Computed values

When an In atom (bonded to 5 O and 1 H; to 6 O without the defect; 1.89 Å from the defect) at interstitial H (charge -1; as H on metal; nearest metals In at 1.8 Å, In at 1.9 Å, In at 3.0 Å, In at 3.5 Å and Zn at 3.6 Å) in amorphous In-Zn-O with In:Zn = 5:1 is calculated with r²SCAN (remark: such values missed their lab check, which had only other elements; a learned potential made the glass; usually not the lowest form at this charge; the sign means little, as η is near 1), the QCC C_Q for In-115 is -201 MHz and the quadrupolar asymmetry parameter η_Q is 0.97.

We ran r²SCAN on an In atom (bonded to 6 O; 3.56 Å from the defect) at an O vacancy (charge 0; the missing O was bonded to 2 In and 1 Ga; nearest metals In at 1.6 Å, Ga at 1.7 Å, In at 2.6 Å, In at 3.3 Å and In at 3.6 Å) in amorphous In-Ga-O with In:Ga = 2:1 (remark: such values missed their lab check, which had only other elements; a learned potential made the glass) and found that its QCC C_Q for In-115 is 54 MHz and its quadrupolar asymmetry parameter η_Q is 0.59.